Calculated properties

A Cu(Ti) center in ordered Hf0.25Zr0.5Ti0.25O2 [Pm] (1 out of 4) was studied in PBE, where its energy of substitution equals 9.05 eV.

An In(Si) center (site 2 of 2) in 4H-SiC (1 out of 16) was studied in PBE (remark: doubtful), where its energy of substitution equals 4.43 eV.

Within PBEsol, a Sn(Ge) center (site 2 of 2) in ordered Ge0.2Si0.8 [Cm] (1 out of 6) is found to have an energy of substitution of 0.53 eV.

Within PBEsol, a Ga(Cd) center in wurtzite CdS (1 out of 18) is found to have an energy of substitution of 0.74 eV.

Within SevenNet-l3i5+D3(BJ) (machine-learned potential), a Cl(S) center (site 1 of 3) in tin platinum sulfide (Sn2PtS6) [P-3m1] (1 out of 24) is found to have an energy of substitution of 0.16 eV.

Within SevenNet-l3i5+D3(BJ) (machine-learned potential), a Sb(Se) center in ferroselite (FeSe2) (1 out of 16) is found to have an energy of substitution of 0.42 eV.

Within optB86b-vdW, Bi substituting for Sb (site 2 of 2) in hexagonal GeSb4Te7 [P-3m1] (1 in 16) (remark: doubtful: it includes the strain energy of another functional's geometry) is found to have an energy of substitution of -0.24 eV.

A N(O) center (site 2 of 6) in magnesium zinc oxide (MgZn5O6) [P3m1] (1 out of 18) was studied in LDA (remark: doubtful: it includes the strain energy of another functional's geometry), where its energy of substitution equals 4.37 eV.

Within BLYP, In substituting for Al (next to 8 Al, 2 Ti and 2 W) in TiWAl6 [C2/m] (1 in 18) (remark: doubtful: it includes the strain energy of another functional's geometry) is found to have an energy of substitution of 1.38 eV.

Within r2SCAN, a Li(Zn) center (site 3 of 3) in ordered Mg0.4Zn0.6O [Cm] (1 out of 9) is found to have an energy of substitution of 0.94 eV.

Within PET-OMat-S (machine-learned potential), an In(Ga) center in Ti-Ga compound Ti2Ga [P63/mmc] (1 out of 12) is found to have an energy of substitution of 1.01 eV.

A Ta(Zr) center in Zr-Ti compound ZrTi2 [P-6m2] (1 out of 12) was studied in PET-OMAD-S (machine-learned potential), where its energy of substitution equals 0.10 eV.

Within PBE, a Cd(In) center in Sc6In2CN [Fm-3m] (1 out of 8) is found to have an energy of substitution of 0.68 eV.

Within PBEsol+D3(BJ), a Bi(Sn) center (site 2 of 2) in ordered Sn0.5Ge0.25Si0.25O2 [Pmmm] (1 out of 8) (remark: doubtful: it includes the strain energy of another functional's geometry) is found to have an energy of substitution of 3.33 eV.

In substituting for Cd in Y2CdS4 [I41/amd] (1 in 4) was studied in r²SCAN+SOC (remark: doubtful: it includes the strain energy of another functional's geometry), where its energy of substitution equals 0.69 eV.

Within TPSS, a Sr(Ba) center in cubic BaSnO3 [Pm-3m] (1 out of 8) (remark: doubtful: it includes the strain energy of another functional's geometry) is found to have an energy of substitution of 0.16 eV.